Hg2CdS3(010) slab [Cc, no. 9] by r2SCAN+rVV10 => surface energy per unit area 0.42 J/m^2
LiCN [Pnma], (011) surface by r2SCAN => surface energy per unit area 0.16 J/m^2
Fe3Co(10-12) slab [P-6m2, no. 187] by r2SCAN => surface energy per unit area 2.05 J/m^2
Ni2Ga [P63/mmc], (0001) surface, no spin by r2SCAN (remark: perhaps lowered by a distortion) => surface energy per unit area 1.76 J/m^2
MgCuAs(210) slab [F-43m, no. 216] by r2SCAN => surface energy per unit area 0.91 J/m^2
V4Zn5 [I4/mmm], (110) surface by r2SCAN => surface energy per unit area 1.66 J/m^2
Co2Sn(021) slab [Cmcm, no. 63] by r2SCAN => surface energy per unit area 0.86 J/m^2
LaAg3Ni4O12(301) slab [Im-3, no. 204] by r2SCAN => surface energy per unit area 1.62 J/m^2
TbFe4Al8 [I4/mmm], (211) surface by r2SCAN => surface energy per unit area 1.89 J/m^2
K2BaF4 [I41/amd], (001) surface by r2SCAN (remark: may be polar) => surface energy per unit area 0.77 J/m^2
Fe8Pt(109) slab [I4/mmm, no. 139] by r2SCAN => surface energy per unit area 2.36 J/m^2
Nb3Al2(110) slab [P4/mbm, no. 127] by r2SCAN => surface energy per unit area 2.56 J/m^2
Zr2TiC2(101) slab [C2/m, no. 12] by r2SCAN => surface energy per unit area 1.95 J/m^2
Li2PbF6 [P-31m], (20-21) surface by r2SCAN => surface energy per unit area 0.46 J/m^2
MgMoO4(010) slab [P-1, no. 2] by r2SCAN => surface energy per unit area 0.58 J/m^2
Mn8Ge(110) slab [I4/mmm, no. 139] by r2SCAN => surface energy per unit area 1.63 J/m^2